LaCr3 in C2/m was studied in r²SCAN, where its formation energy per atom equals 0.26 eV per atom.
Within r²SCAN, SrSc3As3 in Cmcm is found to have a formation energy per atom of -1.25 eV per atom.
Within r²SCAN, Fe3Co2Ni in P4/mmm is found to have a formation energy per atom of -0.13 eV per atom.
Within r2SCAN+rVV10, Al2Te5 in C2/m is found to have a formation energy per atom of -0.38 eV per atom.